First-principles data

orthorhombic Sc4TaP5 (Immm, #71) was studied in MACE-MPA-0 (machine-learned potential), where its ΔE_f equals -1.34 eV atom⁻¹. The point defect In_{Pb} in cubic PbNbO3 (Pm-3m, #221) (In doping level: 25%) was studied in MS0, where its N(E) within ~0.4 eV of E_F equals 0.295 states/eV per atom.